Computed values

Formula & System & Functional & Remark & Areal resistance [fΩ m²] & R̄ [%] & Conductance per area from the Landauer formula [×10¹⁵ S/m²] \\
\hline
Σ11 (332)[1-10] symmetric tilt grain boundary in rock-salt HfN & - & LAK + Landauer transport & the same calculation in r2SCAN missed its lab check on pure metals' clean boundaries; may depend on the cell's size & 1.97 & 69.7 & 0.3547 \\
(40-43) twin boundary of TaN with the WC structure & - & LAK + Landauer transport & the same calculation in r2SCAN missed its lab check on pure metals' clean boundaries; a lower structure may exist; sensitive to the cell, as the crystal has few channels & 128 & 77.0 & 0.006028 \\
O-decorated interface (7 O/nm²) between two C40 VSi2(0001) crystals & stack order bottom → top, close-packed rows ∥ & PBEsol + Landauer transport & the same calculation in r2SCAN missed its lab check on sharp joins of pure metals; an idealized interface; its magnetic state is unsure; a lower structure may exist & 3.16 & 58.0 & 0.1837 \\